Q: What does r2SCAN meta-GGA give for the (112) Hf2Pt2InSb surface (I-42d) (outermost layer 2 Hf, subsurface 2 Pt, from the bulk band edges)?
A: The E_vac − E_CBM is 2.7 eV.

Task: estimate the r2SCAN+rVV10 with HSE06 band edges result for V(Se) in Se2S (C2) (remark: From another starting structure this defect rearranged the whole cell, so a lower form exists, its energies are upper limits, and its levels may be wrong).
Answer: E_ZPL (electron capture, initial charge 0) 1.27 eV, lattice relaxation energy for electron capture by the 0 charge state 0.24 eV, average phonon energy for electron capture in charge state 0 11 meV, Huang–Rhys factor (lower bound) for electron capture in the 0 charge state 21.6, classical activation energy for non-radiative electron capture by a centre of charge 0 1.12 eV and luminescence peak if a centre of charge 0 captures an electron radiatively 1.03 eV

Q: What does r2SCAN with HSE06 band edges give for Sn(Bi) in Aurivillius-phase Bi2W2O9 (Pbcn) (in the growth that favours it most)?
A: The formation energy at the VBM for charge state +1 is -1.07 eV, the formation energy at the VBM for charge state 0 is 1.41 eV and the formation energy at the VBM for charge state -1 is 3.60 eV.

Q: What does r2SCAN meta-GGA give for the (101) Sc2MgPd4Al surface (P4/mmm) (outermost layer a half layer of Pd, subsurface 2 Sc, 2 Pd and MgAl)?
A: The work function φ is 3.5 eV.

Q: What does r2SCAN+rVV10 give for TaRuSe4 (Pmn21)?
A: The energy per unit area required to peel a layer from the bulk is 22.2 meV/Å^2, the per-atom exfoliation energy is 76 meV per atom, the Fermi-level DOS of the isolated layer is 0.22 per eV per atom, the VB–CB overlap (monolayer) is 0.10 eV and the monolayer WF is 5.36 eV.

Task: estimate the r2SCAN+rVV10 with HSE06 band edges result for F(S) in WS2 (P-6m2) (site 2h at 1/3 2/3 0.08, in the growth that favours it most).
Answer: formation energy (EF = Eg/2) 1.83 eV

Q: What does r2SCAN meta-GGA give for V(Sn)[0] in IrSn4 (P3121) (site 3b at 0.08 0 5/6, Sn-rich)?
A: The formation energy before relaxation is 1.12 eV and the change in total magnetic moment is 0.0 μ_B.

Task: estimate the r2SCAN with HSE06 band edges result for KSi2P3 (C2/c) (remark: only lower bounds).
Answer: p-type pinning energy E_pin(p) − E_VBM -0.19 eV and n-type pinning energy below the conduction band minimum -0.61 eV

Q: What does r2SCAN+U give for the (001) MnSnF4 surface (P-1) (outermost layer Sn, subsurface 2 F)?
A: The outward displacement of the outermost Sn atoms relative to the slab centre is -0.23 angstrom.

Task: estimate the HSE06 hybrid DFT result for the (001) Sr2AgIrO6 surface (P-1) (outermost layer O, subsurface O and AgIrO, from the bulk band edges).
Answer: E_vac − E_CBM 5.6 eV

Q: What does r2SCAN meta-GGA give for the (01-11) surface of Co2GaGe2 (P-3m1) (ending in Ge over Co)?
A: The scalar surface stress ½ Tr f (positive if tensile) is 2.6 N/m.

Task: estimate the r2SCAN with HSE06 band edges result for K(Ba) in BaY2Si2O7F2 (P-1) (remark: further charges may be stable).
Answer: spectral width of the emission at T = 300 K (e⁻ capture, initial q = 0) 0.73 eV

Task: estimate the r2SCAN+rVV10 with HSE06 band edges result for interstitial I in Cs2TeI6 (Fm-3m) (in equilibrium with the phases into which the crystal would decompose).
Answer: formation energy (EF = Eg/2) 1.47 eV

Task: estimate the r2SCAN meta-GGA result for a dilute Al impurity in ZrTi3N4 (Pm-3m) (remark: it replaces Zr).
Answer: solution energy referenced to the solute chemical potential at saturation 0.40 eV and volume difference relative to the pure host -9.0 Å³ per solute atom

Q: What does r2SCAN+rVV10 with HSE06 band edges give for Li(Cd) in Mg2CdSe3 (Cc) (remark: further charges may be stable)?
A: The no. of unpaired e⁻ (charge 0) is 1 and the no. of unpaired e⁻ (charge -1) is 0.00.

Task: estimate the r2SCAN meta-GGA result for the (101) SmCrS3 surface (Pnma) (outermost layer S, subsurface Sm, from the bulk band edges) (remark: 4f levels left out).
Answer: E_vac − E_CBM 5.1 eV

Q: What does r2SCAN with HSE06 band edges give for Sr(Ta) in Sr2TaN3 (C2/c) (in the growth that favours it most)?
A: The formation energy (EF = Eg/2) is 3.21 eV.

Task: estimate the r2SCAN+rVV10 result for the (10-1) surface of Sb4Se3S3 (P21/m) (ending in Se over Se, from the bulk band edges).
Answer: E_vac − E_CBM 4.7 eV

Q: What does HSE06 hybrid DFT give for the (101) surface of δ-GeS2 (I41/acd) (ending in S over Ge, S, S, GeS and S, from the bulk band edges)?
A: The E_vac − E_CBM is 2.8 eV.

Q: What does HSE06 hybrid DFT give for diffusion of interstitial vanadium in GaP (charge state 0, unpaired electrons: 5)?
A: The 3D migration barrier is 0.85 eV.

Q: What does HSE06 hybrid DFT give for the (100) Cs3CdCl5 surface (I4/mcm) (outermost layer CsCl2, subsurface CsCdCl, from the bulk band edges)?
A: The E_vac − E_CBM is 1.6 eV.

Q: What does HSE06 hybrid DFT give for the P(Si)-N(O) associate in ZrSiO4 (I41/amd) (remark: N_O–P_Si(+6) may not be converged; N_O(+5) can rearrange into a lower defect; N_O(+5) may not be converged; the host may rearrange around N_O(+5))?
A: The Eb for (N(O)–P(Si))[6+] from N(O)[5+] + P(Si)[1+] (isolated defects minus complex) is -2.23 eV.

Task: estimate the HSE06 hybrid DFT result for As(Si) in Cd3SiO5 (P4/nmm).
Answer: E(0/1+) - E_VBM 2.50 eV and donor ionization energy (0/1+) 0.02 eV

Q: What does r2SCAN meta-GGA give for the (110) chalcopyrite CaGeN2 surface (outermost layer N, subsurface CaGe)?
A: The surface LUMO depth below the bulk conduction band minimum is 0.89 eV and the scalar surface stress ½ Tr f (positive if tensile) is 0.9 N/m.

Q: What does HSE06 hybrid DFT give for a random solid solution of PtSe0.743S1.257 (P-3m1)?
A: The computed band gap is 0.8 eV.

Q: What does r2SCAN with HSE06 band edges give for ThOSe (P4/nmm)?
A: The p-type pinning energy E_pin(p) − E_VBM is -0.36 eV and the n-type pinning energy below the conduction band minimum is -1.44 eV.

Q: What does r2SCAN meta-GGA give for the (103) PuPd2Si2 surface (I4/mmm) (outermost layer Pd, subsurface Si)?
A: The μ_loc (topmost Pu atoms) is 5.04 μ_B.

Q: What does r2SCAN+rVV10 with HSE06 band edges give for O(S) in CdS (P63mc) (site 2a at 0 0 0.13, in the growth that favours it most)?
A: The formation energy (EF = Eg/2) is 0.50 eV.

Q: What does HSE06 hybrid DFT give for P(Se) in BaSe2 (C2/c)?
A: The E(0/1+) - E_VBM is 0.14 eV, the donor ionization energy (0/1+) is 1.50 eV, the acceptor ionization energy (1-/0) is 1.26 eV and the E_CBM - E(1-/0) is 0.38 eV.

Q: What does DD-RSH-CAM give for V(Te) in Ga2Te5 (Cmc21) (site 4a at 0 0.14 0.57) (remark: further charges may be stable)?
A: The E(0/2+) - E_VBM is 0.08 eV, the E_CBM - E(0/2+) is 1.20 eV, the acceptor ionization energy (1-/0) is 1.04 eV, the E_CBM - E(1-/0) is 0.23 eV, the E(2-/1-) - E_VBM is 1.28 eV and the E_CBM - E(2-/1-) is 0.00 eV.

Task: estimate the r2SCAN with HSE06 band edges result for V(O) in SrNb2O4 (Pbcm) (site 4d at 0.49 0.65 0.25, in the growth that favours it most).
Answer: formation energy (EF = Eg/2) 1.12 eV

Q: What does r2SCAN meta-GGA give for the (100) Sr2IrO5 surface (Pnma) (outermost layer SrO2 (out of SrIrO2), subsurface O, Ir (out of SrIrO2) and O)?
A: The occupied surface-state energy referenced to the valence band top is 0.60 eV and the scalar surface stress ½ Tr f (positive if tensile) is 0.4 N/m.